When orthorhombic GdTeBr in No. 59 is calculated with r²SCAN+D3, the net magnetization is 0.00 μB per atom.
We ran DFT (r2SCAN) on hexagonal Ru$_{8}$B$_{7}$P in No. 187 and found that its net magnetization is 0.00 μB per atom.
When orthorhombic ZrCaF$_{6}$ in No. 31 is calculated with r²SCAN+rVV10, the net magnetization is 0.00 μB per atom.
We ran DFT (r2SCAN) on orthorhombic AlBe$_{2}$LiS$_{4}$ in No. 31 and found that its net magnetization is 0.00 μB per atom.
We ran DFT (r2SCAN) on ScTi3Se8 in P-3m1 and found that its net magnetization is 0.00 μB per atom.
We ran r²SCAN+rVV10 on Ba2CdO3 in Cmcm and found that its net magnetization is 0.00 μB per atom.
We ran DFT (r2SCAN) on rhombohedral CrCoLa$_{2}$O$_{6}$ in No. 148 and found that its net magnetization is 0.30 μB per atom.
When monoclinic Be$_{2}$KCsO$_{3}$ in No. 12 is calculated with r²SCAN+rVV10, the net magnetization is 0.00 μB per atom.
When Cu2V2O7 in Fdd2 is calculated with DFT (r2SCAN), the net magnetization is 0.00 μB per atom.
We ran r²SCAN+U on orthorhombic Co$_{2}$Cs$_{2}$O$_{5}$ in No. 51 and found that its net magnetization is 0.00 μB per atom.
We ran r²SCAN+U on monoclinic VCa$_{3}$LiO$_{5}$ in No. 5 (remark: the magnetic order is undecided) and found that its net magnetization is 0.20 μB per atom.
When FeOs2Be3 in P63/mmc is calculated with DFT (PBE), the net magnetization is 0.05 μB per atom.
When rhombohedral Nb$_{2}$CO$_{2}$ in No. 166 is calculated with r²SCAN+rVV10, the net magnetization is 0.00 μB per atom.
We ran DFT (PBE) on AgAlSi2S6 in Cc and found that its net magnetization is 0.00 μB per atom.
When rhombohedral BiKF₆ in R3̄ is calculated with DFT (r2SCAN), the net magnetization is 0.00 μB per atom.
When CeFeSi3 in I4mm is calculated with DFT (r2SCAN) (remark: the magnetic order is undecided), the net magnetization is 0.00 μB per atom.
We ran DFT (r2SCAN) on cubic CaKF$_{3}$ in No. 221 and found that its net magnetization is 0.00 μB per atom.
We ran r²SCAN+rVV10 on tetragonal Bi$_{8}$Ni$_{8}$Cs in No. 89 (remark: the magnetic order is undecided) and found that its net magnetization is 0.00 μB per atom.
We ran DFT (r2SCAN) on trigonal MnZnS$_{2}$ in No. 156 and found that its net magnetization is 0.00 μB per atom.
When orthorhombic Ag$_{3}$PO$_{4}$ in No. 31 is calculated with DFT (r2SCAN), the net magnetization is 0.00 μB per atom.
When tetragonal MnLi$_{3}$PS in No. 129 is calculated with r²SCAN+rVV10, the net magnetization is 0.00 μB per atom.
When AuCu3-type Pd$_{3}$Sc is calculated with DFT (r2SCAN), the net magnetization is 0.00 μB per atom.
We ran r²SCAN+rVV10 on Y2Tc3NiSi4 in P-4m2 and found that its net magnetization is 0.00 μB per atom.
We ran DFT (PBE) on tetragonal BiPt$_{2}$La$_{2}$ in No. 127 and found that its net magnetization is 0.00 μB per atom.